First-principles data

| formula | case | method | remark | Voronoi atomic spin population ρ [electrons] | net s-electron spin within the atom's projector augmented-wave sphere [electrons] | PAW-sphere p spin population of the atom [electrons] | d-projected spin magnetization within the atom's PAW sphere [electrons] |
|---|---|---|---|---|---|---|---|
| diamond cubic elemental silicon | defect pair of a native Si interstitial and B on a lattice site, charge 0, spin 1/2, about Cs symmetry, nucleus: Si with 4 Si at 2.34 to 2.35 Å, 3.48 Å from the atom with the most spin, mean of 2 alike | HSE06 hybrid DFT | this charge is never the stable one | 0.034 | 0.003 | 0.008 | 0.002 |